Simulation summary

formula; symmetry; functional; 3d orbital population per Cu atom (occupied states); E_F-referenced center of mass of the occupied Cu 3d partial DOS [eV]; 3d orbital population per Zn atom (occupied states); E_F-referenced center of mass of the occupied Zn 3d partial DOS [eV]
MgCu3Zn9; C2/m, no. 12; DFT-r2SCAN; 9.8; -3.76; 10; -7.95